Calculated properties

scandium gallium oxide (ScGaO3) (space group Pna21, No. 33)
functional: PBEsol
minimum principal piezoelectric strain coefficient for a field along the polar axis: 0.1 pC/N
maximum thickness-shear mode (TSM) coupling k²: 0.7 %
maximum effective transverse piezoelectric coefficient e31,f: 0.19 C/m2
maximum piezoelectric energy-harvesting FOM (e31,f)²/(ε_0ε_r): 0.2 GPa

rhombohedral sodium niobate (space group R3c, No. 161)
functional: PBEsol
minimum principal piezoelectric strain coefficient for a field along the polar axis: -0.8 pC/N
maximum thickness-shear mode (TSM) coupling k²: 60.4 %
maximum effective transverse piezoelectric coefficient e31,f: 7.72 C/m2
maximum piezoelectric energy-harvesting FOM (e31,f)²/(ε_0ε_r): 56.6 GPa

barium lanthanum titanium oxide (Ba9La2Ti12O36) (space group P3m1, No. 156)
functional: r2SCAN
minimum principal piezoelectric strain coefficient for a field along the polar axis: 6.5 pC/N
maximum thickness-shear mode (TSM) coupling k²: 74.7 %
maximum effective transverse piezoelectric coefficient e31,f: 15.46 C/m2
maximum piezoelectric energy-harvesting FOM (e31,f)²/(ε_0ε_r): 92.7 GPa

NaBa4Sc2B8O18ICl2 (space group P42nm, No. 102)
functional: r2SCAN
minimum principal piezoelectric strain coefficient for a field along the polar axis: -2.7 pC/N
maximum thickness-shear mode (TSM) coupling k²: 4.4 %
maximum effective transverse piezoelectric coefficient e31,f: 0.38 C/m2
maximum piezoelectric energy-harvesting FOM (e31,f)²/(ε_0ε_r): 1.8 GPa